compound & functional & remark & result \\
\hline
single P atom adsorbed on monolayer 1T-PtSe$_2$ & r2SCAN+rVV10 & this method missed its lab check on barriers; the adatom is metastable, as it's lower once it enters or rearranges the surface; it may sink or react before it hops & E$_d$ (hopping, easiest direction) 1.129 eV \\
single Ge atom adsorbed on the Cl-passivated Si(100)-2×1 surface with one Cl per dimer atom & rev-vdW-DF2 & the same calculation in r2SCAN+rVV10 missed its lab check on barriers; the adatom is metastable, as it's lower once it enters or rearranges the surface; it may sink or react before it hops & E$_d$ (hopping, easiest direction) 1.117 eV \\
lone Ta adatom on 3% biaxially compressed Ir(111) & r2SCAN+rVV10 & not checked against measurements & E$_d$ (hopping, easiest direction) 0.485 eV \\
isolated Mn adatom on Ag(100) & r2SCAN+rVV10 & this method missed its lab check on barriers & E$_d$ (hopping, easiest direction) 0.474 eV; E$_{exch}$, barrier for swapping with a top-layer atom 0.595 eV \\